When a random distribution of V on the Ti sublattice of orthorhombic TiSi2 (Fddd) (Ti-site fraction 36%, overall site fraction 11.9/100) is calculated with PBEsol, the typical distance from V to the nearest V is 3.15 Å, the typical distance from V to the nearest Ti is 3.13 Å, the typical distance from V to the nearest Si is 2.48 Å, the typical distance from Ti to the nearest Ti is 3.13 Å, the typical distance from Ti to the nearest Si is 2.51 Å and the typical distance from Si to the nearest Si is 2.48 Å.